r2SCAN run on ZrNb2C3 (space group #71) (remark: 100% if the elements aren't told apart) finished: share of the equilibrium shape on its main form of face = 67 %
rev-vdW-DF2 run on Tl2CaSe2 (space group #164) finished: net moment = 0.00 μB/atom
a learned potential, on slabs that it relaxed and DFT didn't run on ordered ZrSe0.5S0.5 (space group #86) finished: mean surface energy of the equilibrium shape, from slabs that a learned potential relaxed and DFT didn't = 0.73 J/m², share of the equilibrium shape on its main form of face, from slabs that a learned potential relaxed and DFT didn't = 37 %, flatness of the equilibrium shape, from slabs that a learned potential relaxed and DFT didn't = 1, elongation of the equilibrium shape, from slabs that a learned potential relaxed and DFT didn't = 1.14, sphericity of the equilibrium shape, from slabs that a learned potential relaxed and DFT didn't = 0.89
r2SCAN run on Sc2ZrTlP2S2 (space group #166) finished: energy of formation = -1.61 eV/atom
r2SCAN run on Sc2Rh3Ga9 (space group C2/c), (20-1) surface finished: surface energy = 1.50 J/m2
r2SCAN+rVV10 run on BaBe2As2 (space group #140) finished: energy of formation = -0.72 eV/atom
r2SCAN+rVV10 run on HgBeTe2 (space group #115) finished: density = 6.88 g/cm³, energy above competing phases = 52 meV/atom, cohesive energy = 2.67 eV/atom
r2SCAN run on SrHfN2 (space group #194), neutral missing N atom (v_N) finished: change of the net moment by a vacancy = 0.00 μB
r2SCAN run on ZrAl2 (space group #65), (310) slab finished: surface energy = 1.90 J/m2
r2SCAN run on BaAl2ThO6 (space group #2) finished: energy of formation = -3.40 eV/atom
vdW-DF-cx run on Sb(SeO3)F3 (space group #2) finished: net moment = 0.00 μB/atom
r2SCAN run on UHf2C3 (space group #164), (01-13) slab finished: surface energy = 2.03 J/m2
r2SCAN run on CaY2HfTe6 (space group #12) finished: energy of formation = -1.49 eV/atom
HSE06 run on MgCd2Te3 (space group #44) finished: energy of formation = -0.74 eV/atom
r2SCAN run on SrRhAl4 (space group #125) finished: density = 3.65 g/cm³, cohesive energy = 3.92 eV/atom, states at Fermi level = 0.561 per eV per atom
r2SCAN run on BaLa3GeN2 (space group #63), (130) slab finished: work function = 2.57 eV